DFT results

We ran r2SCAN on AsLa4S7 (space group No. 115) and found that its volume per atom is 23.0 Å³ per atom.
We ran vdW-DF3-opt2 on Al4As3InP2 (space group No. 119) and found that its volume per atom is 23.1 Å³ per atom.
When Cl5KNa4 (space group No. 71) is calculated with AM05, the volume per atom is 24.8 Å³ per atom.
We ran PET-OMAD-S (machine-learned potential) on CN2Ta3W (space group No. 44) and found that its volume per atom is 11.5 Å³ per atom.
When GeSn2 (space group No. 164) is calculated with PBEsol, the volume per atom is 30.7 Å³ per atom.
We ran PET-MAD-S 1.6 (machine-learned potential) on Ba3MoO6 (space group No. 12) and found that its volume per atom is 16.9 Å³ per atom.
We ran r2SCAN on BaHMgSb (space group No. 129) and found that its volume per atom is 25.8 Å³ per atom.
When CuIn6Sb2 (space group P-6) is calculated with r2SCAN, the volume per atom is 25.9 Å³ per atom.
When BrCl3W (space group No. 12) is calculated with r2SCAN+D3(BJ), the volume per atom is 24.4 Å³ per atom.
We ran PBEsol on Ti2WGa2 (space group P4/mbm) and found that its volume per atom is 15.4 Å³ per atom.
When Ag2CuFrS2 (space group No. 12) is calculated with PBEsol, the volume per atom is 29.7 Å³ per atom.
When GaMn7 (space group No. 139) is calculated with PBEsol, the volume per atom is 10.9 Å³ per atom.